First-principles data

According to r²SCAN, the (11$\bar{1}$) surface plane of two-layer pseudowollastonite (calcium metasilicate) (top layer O, then SiO, O and Ca, from the bulk band edges) has an ionization energy of 7.33 eV.

According to r²SCAN, the β-barium tetraborate(101) surface (top layer B$_2$O$_3$, then BaO$_2$) has an outer atoms move out from slab middle (B) of -0.37 Å.